Simulation summary

| crystal | system | functional | remark | common logarithm of the net per-site reaction rate in s⁻¹ at 150 °C, competition from other reactions ignored | common logarithm of the net per-site reaction rate in s⁻¹ at 250 °C, competition from other reactions ignored | common logarithm of the net per-site reaction rate in s⁻¹ at 350 °C, competition from other reactions ignored | common logarithm of the net per-site reaction rate in s⁻¹ at 450 °C, competition from other reactions ignored |
|---|---|---|---|---|---|---|---|
| methylated amorphous SiO2 (a model of SiOCH), with 2.8 Si-CH3 and 1.4 OH per nm² | reaction O-H* + Mo(MeCp)(CO)2(NO) → O-Mo(CO)2(NO)* + MeCpH (Mo(MeCp)(CO)2(NO) = dicarbonyl(methylcyclopentadienyl)(nitrosyl)molybdenum), 1.45 nm² cell, gas at 10 Pa | transition-state theory on optB88-vdW//r2SCAN+rVV10 | r2SCAN+rVV10 missed its lab check on sticking probabilities; one patch of a glass that a learned potential made; the slab may have a lower form | -6.6 | -5.0 | -4.3 | -4.0 |